crystal; symmetry; method; lowest optical phonon at the zone centre (negative if imaginary) [cm⁻¹]; mean lattice thermal conductivity at 300 K [W/(m K)]; mean lattice thermal conductivity at 300 K with a single isotope of each element [W/(m K)]
Cd2 Mg1 Se1 Te2; C2, #5; PET-OMAD-S (machine-learned potential); 27.37; 0.863; 0.866